At the rev-vdW-DF2 level, the band of the Hf-N stretch of N bonded to two C and Hf (mixed with the skeletal bend at N bonded to two C and Hf; the lower in wavenumber of 2 such; one mode per cell) at the reacting site before the step O-Hf(C5H5)(NMe2)2* → O-HfH(C5H5)(NMe2)* + MeN=CH2 (earlier: HfCp(NMe2)3 binds at O-H and loses NMe2 as HNMe2) on α-cristobalite SiO2(101) with 4.9 single silanols per nm² (1.6 nm² cell) (remark: such values missed their lab check in r2SCAN+rVV10) shows a harmonic frequency ω of 479 1/cm. At the GGA-PBEsol level, the band of the skeletal bend at C bonded to C and two O (mixed with the skeletal bend at C bonded to C and three F; one mode per cell) at the reacting site after the step OH* + CF3COOH → O2CCF3* + H2O on hydroxylated monoclinic HfO₂(-111) with terminal and bridging OH densities of 2.3 and 2.3 nm⁻² respectively (cell area 1.3 nm²) (remark: such values missed their lab check in r2SCAN+rVV10; the product may have lower forms) shows a harmonic frequency ω of 775 1/cm. At the rev-vdW-DF2 level, the band of the antisymmetric Si-N stretch of N bonded to Hf and two Si (one mode per cell) at the reacting site after the step N-H* + N-HfCl3* → (N)2HfCl2* + HCl (earlier: HfCl4 binds at N-H and loses Cl as HCl) on β-Si₃N₄(0001) covered with NH₂ (6.0 nm⁻²) and NH (6.0 nm⁻²) (cell area 1.5 nm²) (remark: such values missed their lab check in r2SCAN+rVV10; the product may have lower forms) shows a harmonic frequency ω of 1072 1/cm. At the r2SCAN+rVV10 level, the band of the umbrella of CH3 bonded to C (mixed with the antisymmetric deformation of CH3 bonded to C; 5 modes per cell) at the reacting site after the step Cu(acac)2 → Cu(acac)* + acac* on bare Ru(0001) (1.0 nm² cell) (remark: such values missed their lab check in r2SCAN+rVV10; the product may have lower forms) shows an intensity-weighted band center in the harmonic approximation of 1373 1/cm and a harmonic frequency with H replaced by D of 1062 1/cm. According to PBEsol at r2SCAN's lattice, B on Ga's site next to Fe on Ga's site in wurtzite GaN in P63mc (charge 0, C1 symmetry, local vibrational mode: the 3rd highest of 7) (remark: may lie within the host's longitudinal optical band) has a harmonic frequency ω of 737 1/cm. According to GGA-PBEsol, the band of the skeletal bend at N bonded to two C and Si (mixed with the skeletal bend at Si bonded to two C, N and O; one mode per cell) at the reacting site before the step O-H* + O-SiMe2(NMe2)* → (O)2SiMe2* + HNMe2 (earlier: SiMe2(NMe2)2 binds at O-H and loses NMe2 as HNMe2) on amorphous InGaZnO₄ with 6.9 OH/nm² (cell area 1.2 nm²) (remark: such values missed their lab check in r2SCAN+rVV10; one small patch, and a learned potential made the glass) has a harmonic frequency ω of 383 1/cm.